ordered InAl₀.₅Ga₀.₅O₃ (space group Cm, No. 8) by DD-r2SCANH → strong-absorption onset (α = 10 μm⁻¹) 5.908 eV, reflectivity at 589 nm 7.627 %, refractive index at 589 nm 1.763, 589 nm extinction coefficient 0.000, refractive index at 193 nm 2.032, 193 nm extinction coefficient 0.267
ordered Li₄Zn₀.₅Cd₀.₅N₂ (space group P2/m, No. 10) by HSE06 → strong-absorption onset (α = 10 μm⁻¹) 3.041 eV, reflectivity at 589 nm 20.30 %, refractive index at 589 nm 2.640, 589 nm extinction coefficient 0.001, refractive index at 193 nm 1.717, 193 nm extinction coefficient 1.723
alpha-cristobalite silicon(IV) oxide, neutral O vacancy, 24-atom simulation cell by LAK → strong-absorption onset (α = 10 μm⁻¹) 6.776 eV, reflectivity at 589 nm 4.097 %, refractive index at 589 nm 1.508, 589 nm extinction coefficient 0.000, refractive index at 193 nm 1.743, 193 nm extinction coefficient 0.114
ordered Sn₀.₂₅Si₀.₇₅ (space group P1, No. 1) by r2SCAN → strong-absorption onset (α = 10 μm⁻¹) 1.579 eV, reflectivity at 589 nm 56.96 %, refractive index at 589 nm 6.178, 589 nm extinction coefficient 2.428, refractive index at 193 nm 0.835, 193 nm extinction coefficient 2.592
Sr4PbO6 (space group R-3c) by r2SCAN → strong-absorption onset (α = 10 μm⁻¹) 3.427 eV, reflectivity at 589 nm 12.94 %, refractive index at 589 nm 2.123, 589 nm extinction coefficient 0.000, refractive index at 193 nm 2.153, 193 nm extinction coefficient 1.316
Mg2ZnBN3 (space group I4/mmm) by r2SCAN → strong-absorption onset (α = 10 μm⁻¹) 3.750 eV, reflectivity at 589 nm 16.40 %, refractive index at 589 nm 2.356, 589 nm extinction coefficient 0.102, refractive index at 193 nm 2.148, 193 nm extinction coefficient 0.906
Al3GaSe2S2Te2 (space group P1) by MS-PBEl → strong-absorption onset (α = 10 μm⁻¹) 3.379 eV, reflectivity at 589 nm 20.76 %, refractive index at 589 nm 2.674, 589 nm extinction coefficient 0.000, refractive index at 193 nm 2.116, 193 nm extinction coefficient 1.986
ordered ZnAl₀.₇₅In₀.₂₅NO (space group P1, No. 1) by N12-SX → strong-absorption onset (α = 10 μm⁻¹) 4.239 eV, reflectivity at 589 nm 11.60 %, refractive index at 589 nm 2.033, 589 nm extinction coefficient 0.000, refractive index at 193 nm 2.306, 193 nm extinction coefficient 0.417
SbAsSSe₂ (space group Cm, No. 8) by r2SCAN+D4 → strong-absorption onset (α = 10 μm⁻¹) 1.381 eV, reflectivity at 589 nm 51.92 %, refractive index at 589 nm 4.957, 589 nm extinction coefficient 2.399, refractive index at 193 nm 1.002, 193 nm extinction coefficient 1.689
ordered Li₂ZnSi₀.₅Ge₀.₅S₄ (space group C2, No. 5) by DD-RSH-CAM → strong-absorption onset (α = 10 μm⁻¹) 5.158 eV, reflectivity at 589 nm 13.80 %, refractive index at 589 nm 2.182, 589 nm extinction coefficient 0.000, refractive index at 193 nm 3.265, 193 nm extinction coefficient 0.659
CaAu₂SiS₄ (space group I222, No. 23) by LDA → strong-absorption onset (α = 10 μm⁻¹) 2.713 eV, reflectivity at 589 nm 26.33 %, refractive index at 589 nm 3.101, 589 nm extinction coefficient 0.143, refractive index at 193 nm 2.059, 193 nm extinction coefficient 1.714
BaTaNO₂ (space group Imma, No. 74) by r2SCAN → strong-absorption onset (α = 10 μm⁻¹) 2.246 eV, reflectivity at 589 nm 23.89 %, refractive index at 589 nm 2.850, 589 nm extinction coefficient 0.394, refractive index at 193 nm 2.024, 193 nm extinction coefficient 1.034
InSb₂O₄Br (space group P4/mmm, No. 123) by HSE06 → strong-absorption onset (α = 10 μm⁻¹) 3.616 eV, reflectivity at 589 nm 18.30 %, refractive index at 589 nm 2.495, 589 nm extinction coefficient 0.000, refractive index at 193 nm 2.468, 193 nm extinction coefficient 2.132
MgAg₂SnSe₄ (space group C2, No. 5) by PBEsol → strong-absorption onset (α = 10 μm⁻¹) 1.397 eV, reflectivity at 589 nm 22.44 %, refractive index at 589 nm 2.407, 589 nm extinction coefficient 0.898, refractive index at 193 nm 1.912, 193 nm extinction coefficient 1.869
Ga₂B₃P₅ (space group Cm, No. 8) by DD-r2SCANH → strong-absorption onset (α = 10 μm⁻¹) 3.682 eV, reflectivity at 589 nm 27.73 %, refractive index at 589 nm 3.225, 589 nm extinction coefficient 0.011, refractive index at 193 nm 3.089, 193 nm extinction coefficient 3.420
BeZnHg₃Te₅ (space group Pm, No. 6) by LC-ωPBE → strong-absorption onset (α = 10 μm⁻¹) 5.817 eV, reflectivity at 589 nm 15.40 %, refractive index at 589 nm 2.292, 589 nm extinction coefficient 0.000, refractive index at 193 nm 3.197, 193 nm extinction coefficient 0.479
periclase (magnesium monoxide) by WC → strong-absorption onset (α = 10 μm⁻¹) 5.484 eV, reflectivity at 589 nm 8.281 %, refractive index at 589 nm 1.808, 589 nm extinction coefficient 0.000, refractive index at 193 nm 2.062, 193 nm extinction coefficient 0.256 [experiment: refractive index = 1.74 (mean index)]
ordered Sn₀.₅Si₀.₅STe (space group P2₁, No. 4) by LAK → strong-absorption onset (α = 10 μm⁻¹) 2.185 eV, reflectivity at 589 nm 27.83 %, refractive index at 589 nm 3.191, 589 nm extinction coefficient 0.347, refractive index at 193 nm 2.169, 193 nm extinction coefficient 1.779
scandium orthotantalate (space group Pnc2, No. 30) by r2SCAN → strong-absorption onset (α = 10 μm⁻¹) 4.669 eV, reflectivity at 589 nm 15.05 %, refractive index at 589 nm 2.268, 589 nm extinction coefficient 0.000, refractive index at 193 nm 2.406, 193 nm extinction coefficient 1.651
BiInO3 (space group Pna21) by PBEsol → strong-absorption onset (α = 10 μm⁻¹) 3.031 eV, reflectivity at 589 nm 21.95 %, refractive index at 589 nm 2.763, 589 nm extinction coefficient 0.000, refractive index at 193 nm 1.918, 193 nm extinction coefficient 1.591
SrBi₂O₆ (space group P3̄1m, No. 162), Nb substitutional on Bi, 16.7% Nb doping by TASK → strong-absorption onset (α = 10 μm⁻¹) 3.174 eV, reflectivity at 589 nm 12.82 %, refractive index at 589 nm 2.115, 589 nm extinction coefficient 0.000, refractive index at 193 nm 1.712, 193 nm extinction coefficient 0.717
Rh₂BiPS₂ (space group P2₁, No. 4) by HSE06 → strong-absorption onset (α = 10 μm⁻¹) 1.817 eV, reflectivity at 589 nm 47.52 %, refractive index at 589 nm 5.085, 589 nm extinction coefficient 1.317, refractive index at 193 nm 1.954, 193 nm extinction coefficient 2.150
Al3GaGe2O10 (space group Pnn2) by r2SCAN → strong-absorption onset (α = 10 μm⁻¹) 5.874 eV, reflectivity at 589 nm 7.104 %, refractive index at 589 nm 1.727, 589 nm extinction coefficient 0.000, refractive index at 193 nm 1.999, 193 nm extinction coefficient 0.241
Cu2ZnSiSe4 (space group Fmm2) by PBEsol → strong-absorption onset (α = 10 μm⁻¹) 1.684 eV, reflectivity at 589 nm 30.55 %, refractive index at 589 nm 3.293, 589 nm extinction coefficient 0.733, refractive index at 193 nm 2.131, 193 nm extinction coefficient 2.222
ordered Hf₀.₇₅Zr₀.₂₅O₂ (space group Pm, No. 6) by HSE06 → strong-absorption onset (α = 10 μm⁻¹) 6.183 eV, reflectivity at 589 nm 15.05 %, refractive index at 589 nm 2.268, 589 nm extinction coefficient 0.000, refractive index at 193 nm 3.051, 193 nm extinction coefficient 0.243
CsKS (space group Pnma, No. 62) by TASK → strong-absorption onset (α = 10 μm⁻¹) 5.544 eV, reflectivity at 589 nm 7.252 %, refractive index at 589 nm 1.737, 589 nm extinction coefficient 0.000, refractive index at 193 nm 2.221, 193 nm extinction coefficient 0.838
ScGa3Al2N6 (space group P2) by HSE06 → strong-absorption onset (α = 10 μm⁻¹) 4.571 eV, reflectivity at 589 nm 14.94 %, refractive index at 589 nm 2.260, 589 nm extinction coefficient 0.000, refractive index at 193 nm 3.142, 193 nm extinction coefficient 0.914
CdAl₄As₄S (space group Cm, No. 8) by PBEsol → strong-absorption onset (α = 10 μm⁻¹) 2.701 eV, reflectivity at 589 nm 31.66 %, refractive index at 589 nm 3.565, 589 nm extinction coefficient 0.162, refractive index at 193 nm 1.347, 193 nm extinction coefficient 2.470
BaSrMgH₆ (space group P3m1, No. 156) by PBEsol → strong-absorption onset (α = 10 μm⁻¹) 3.346 eV, reflectivity at 589 nm 17.99 %, refractive index at 589 nm 2.473, 589 nm extinction coefficient 0.000, refractive index at 193 nm 1.658, 193 nm extinction coefficient 1.652
tetragonal lead titanium oxide by TASK → strong-absorption onset (α = 10 μm⁻¹) 4.189 eV, reflectivity at 589 nm 15.62 %, refractive index at 589 nm 2.307, 589 nm extinction coefficient 0.000, refractive index at 193 nm 2.500, 193 nm extinction coefficient 1.001 [experiment: refractive index = 2.75 (tetragonal, at 589 nm)]
Sc2SiGeO7 (space group Imma) by HSE06 → strong-absorption onset (α = 10 μm⁻¹) 6.380 eV, reflectivity at 589 nm 10.72 %, refractive index at 589 nm 1.974, 589 nm extinction coefficient 0.000, refractive index at 193 nm 2.605, 193 nm extinction coefficient 0.164
Be₄Si₄SbNAs₆ (space group P1, No. 1) by MS-PBEl → strong-absorption onset (α = 10 μm⁻¹) 2.654 eV, reflectivity at 589 nm 32.87 %, refractive index at 589 nm 3.675, 589 nm extinction coefficient 0.204, refractive index at 193 nm 1.705, 193 nm extinction coefficient 2.740